DFT results

At the DFT-r2SCAN level, Ca2O7Ti4 in I4/mmm, no. 139 shows a D_calc of 4.07 g/cm³, a ΔE vs. competing phases of 91 meV/atom, an atomization energy per atom of 6.32 eV/atom and a density of states at the Fermi level of 0.29 per eV per atom. According to DFT-r2SCAN, CoInRhZr5 in P4/mmm, no. 123 has a D_calc of 7.69 g/cm³, a ΔE vs. competing phases of 80 meV/atom, an atomization energy per atom of 5.48 eV/atom and a density of states at the Fermi level of 0.81 per eV per atom.